Calculated properties

Task: estimate the r²SCAN result for YRhB2O6 (space group C2/c).
Answer: calculated density 5.59 g/cc, decomposition energy ΔEd (compound minus competing phases) 63 meV per atom and cohesive energy (E_coh) 6.40 eV atom⁻¹

Q: What does r²SCAN give for a LiMgB₃C₃(0001) slab (space group P6₃22)?
A: The vacuum work function is 3.10 eV.

Task: estimate the r²SCAN+U result for FeGeO₃F (space group Amm2).
Answer: bulk modulus 166 GPa

Task: estimate the r²SCAN+rVV10, with HSE06's ε∞ result for alpha-MnS (space group Fm-3m).
Answer: frequency of the highest optical mode at the Γ point (LO–TO splitting included) 322 1/cm

Task: estimate the r²SCAN+D4 result for TaVO₅ (space group Pnma).
Answer: shear elastic modulus 47 GPa and Young's modulus E 124 GPa

Q: What does a fit to the RPA's screening (on r²SCAN's bands) give for Bi2Br5Cl (space group Pm)?
A: The range-separation parameter μ is 1.10 Å⁻¹.

Task: estimate the r²SCAN result for CaMg₈B₁₂O₃ (space group P3m1).
Answer: calculated density 2.89 g/cc, decomposition energy ΔEd (compound minus competing phases) 88 meV per atom, cohesive energy (E_coh) 4.97 eV atom⁻¹ and density of states at the Fermi level 0.16 per eV per atom

Q: What does r²SCAN give for a Co₂FeGa(210) slab (space group Fm3̄m)?
A: The vacuum work function is 4.28 eV.

Q: What does r²SCAN give for Cs2Rb2Se (space group R-3m)?
A: The shear elastic modulus is 2 GPa and the Young's modulus E is 5 GPa.

Task: estimate the r²SCAN result for the (211) surface of Nb12Ge3Sb (space group Fm-3).
Answer: surface formation energy 2.00 J/m²

Task: estimate the r²SCAN, from the Fermi surface result for Li2CuGe (space group F-43m).
Answer: ⟨ωp⟩ 7.00 eV

Q: What does Boltzmann equation in PET-OMAD, on a structure that the potential relaxed and DFT didn't give for CdTe2 (space group Pbca) (temperature: 300)?
A: The average phonon thermal conductivity at 300 K from Boltzmann transport with an ML potential is 0.46 W/m·K, the phonon thermal conductivity in the direction of highest conductivity at 300 K from Boltzmann transport calculations with an ML potential is 0.47 W/m·K, the smallest eigenvalue of κ_lat (ML potential, phonon BTE, T = 300 K) is 0.43 W/m·K, the MLIP-based Boltzmann-transport lattice thermal conductivity anisotropy (highest/lowest direction) at 300 K is 1.10, the direction-averaged LTC in the isotopically pure limit at 300 K (MLP-based phonon BTE) is 0.46 W/m·K and the average phonon linewidth-to-frequency ratio at 300 K from the Boltzmann transport equation with a machine-learned interatomic potential is 7.86 %.

Q: What does r²SCAN give for Y5Bi2O6F9 (space group Pc)?
A: The calculated band gap is 4.14 eV.

Q: What does HSEsol give for BaY₂S₄ (space group Pnma)?
A: The magnetization M is 0.00 μB/atom.

Q: What does r²SCAN+rVV10 give for Li3TlF6 (space group P31c)?
A: The ΔEf is -2.71 eV atom⁻¹.

Q: What does r²SCAN+rVV10, from the Fermi surface give for AgTe₃ (space group Im3̄m)?
A: The ⟨ωp⟩ is 6.58 eV.

Task: estimate the AMSET without the carriers' screening of phonons (r²SCAN's bands fitted to HSE06's, with spin-orbit coupling) result for Cd₂Sn₃O₈ (space group C2/m) (temperature: 900, bands: hse06, carriers: electrons, doping: 19).
Answer: AMSET thermopower at n = 10¹⁹ cm⁻³ and T = 900 K -259 uV/K, AMSET power factor at 900 K and optimal electron doping 2.7 μW/(cm K²), maximum n-type power factor along the best axis at 900 K (AMSET) 2.8 μW/(cm K²), best-to-worst-axis S²σ ratio at 900 K from AMSET, at the electron concentration that maximizes the best-axis S²σ 1.2 and peak n-type ZT at 900 K with an assumed lattice thermal conductivity 0.20

Task: estimate the HSE06 result for MgZnO₂ (space group R3̄m) (temperature: 300).
Answer: κL along c at 300 K (HSE06, phonon BTE) 9.55 W/m·K

Q: What does r²SCAN give for Zr₄BN₃ (space group Pm3̄m)?
A: The volume is 12.6 A^3/atom.

Q: What does PBEsol give for the (051) surface of Zr3Os2AuSb3 (space group Imm2) (remark: may be polar)?
A: The surface formation energy is 1.67 J/m².

Q: What does r²SCAN+rVV10 give for the (0001) surface of LaBi2Te4I (space group R3m) (another cut)?
A: The surface formation energy is 0.15 J/m².

Task: estimate the r²SCAN+U result for Fe₂Pt₂O₇ (space group P1̄).
Answer: maximum on-site magnetic moment 3.84 μB, net magnetization 0.00 T and ferromagnetic stabilization energy relative to the lowest competing magnetic order -113 meV per magnetic atom

Q: What does r²SCAN give for CuPdAl₂O₄ (space group R3̄m)?
A: The magnetization M is 0.00 μB/atom.

Q: What does r²SCAN give for Na₃Cu₉Hf₄Ti₂O₁₈ (space group C2)?
A: The ΔEf is -2.23 eV atom⁻¹.